Computed values

| Crystal | Case | Theory | Remark | top of the ALD temperature window over a 50 to 400 °C sweep [°C] |
|---|---|---|---|---|
| thermal ALD of Ru on Ru(0001) from Ru(MeCp)2, then O2, then H2 | doses: 10 Pa for 2 s then 100 Pa for 10 s then 100 Pa for 10 s, with 5 s purges | a mean-field microkinetic model on optB88-vdW//rev-vdW-DF2 (worse than guessing on published processes) | this model missed its lab check; the model has no sink for the precursor's carbon, so any that stays limits growth; no sign that the precursor is stable | 400 |
| plasma-free ALD of Rh on Rh(111) (step 1: Rh(C5H5)(CO)2, step 2: O2, step 3: CH3OH) | doses: 10 Pa for 2 s then 100 Pa for 10 s then 100 Pa for 10 s, with 5 s purges | a mean-field microkinetic model on optB88-vdW//rev-vdW-DF2 (worse than guessing on published processes) | this model missed its lab check; depends on steps whose barriers are unknown; the model has no sink for the precursor's carbon, so any that stays limits growth; no sign that the precursor is stable | 400 |
| thermal ALD cycle MoF5 / purge / HCOOH / purge for Mo on Mo(110) | doses: 10 Pa for 2 s then 100 Pa for 10 s, with 5 s purges | a mean-field microkinetic model on r2SCAN+rVV10//rev-vdW-DF2 (worse than guessing on published processes) | this model missed its lab check; saturation is unsure, as dense layers rebuild the surface; near this end, the cycles swing, perhaps falsely, and their mean is taken | 125 |
| Ir-on-Ir(211) thermal ALD recipe with the dosing order (MeCp)Ir(1,5-COD) → H2 | doses: 10 Pa for 2 s then 100 Pa for 10 s, with 5 s purges, cod: 1,5-cyclooctadiene | a mean-field microkinetic model on rev-vdW-DF2 (worse than guessing on published processes) | this model missed its lab check; every site acts as a step edge in the model; the precursor already loosens a ligand as it lands; the model has no sink for the precursor's carbon, so any that stays limits growth; no sign that the precursor is stable; rests on which adsorbates are assumed to crowd each other; the precursor may go on decomposing, so the real window may end far lower; the film may be impure | 400 |